Calculated properties

Task: estimate the DFT (r2SCAN) result for WFe4NiAl4 (space group R-3m).
Answer: energy of formation -0.25 eV per atom

Task: estimate the DFT (r2SCAN) result for HB₃O₅ (space group P2₁).
Answer: energy of formation -2.27 eV per atom

Task: estimate the DFT (r2SCAN) result for LiMo5As4 (space group I-4).
Answer: energy of formation -0.33 eV per atom

Task: estimate the r2SCAN+rVV10 result for tin niobium sulfide (SnNbS₂) (space group P6₃/mmc).
Answer: energy of formation -1.01 eV per atom

Task: estimate the hybrid DFT (HSE06) result for MgPb₂BaLiF₉ (space group Cm).
Answer: energy of formation -3.10 eV per atom

Task: estimate the DFT (r2SCAN) result for KLaC₂O₆ (space group P-42₁m).
Answer: energy of formation -2.23 eV per atom

Q: What does HSEsol give for Cs2AlH3 (space group P-3m1)?
A: The energy of formation is -0.21 eV per atom.

Task: estimate the DFT (r2SCAN) result for tin tantalum sulfide (SnTa₃S₆) (space group P6₃/mcm).
Answer: energy of formation -1.14 eV per atom